FePt3Mg2 [P4/mmm] by PBEsol → near-Fermi-level density of states (DOS, window half-width ≈ 0.2 eV) 0.741 states/eV per atom, degree of spin polarisation around E_F -57.85 %, largest on-site spin moment 3.178 Bohr magnetons
InAlO3 [R3c], -1% biaxial strain in the (10-10) plane by HSEsol → computed minimum direct band gap 4.059 eV
monoclinic Pt₈SbP₂ [C2/m] by HSE06 → near-Fermi-level density of states (DOS, window half-width ≈ 0.4 eV) 0.305 states/eV per atom
rhombohedral RbAuF₆ [R3̄], +1% biaxial strain in the (0001) plane by r²SCAN → atomic volume 16 Å^3/atom